- NbNiCo2 [P4/mmm]: PBEsol+SOC net magnetization 0.19 μB/atom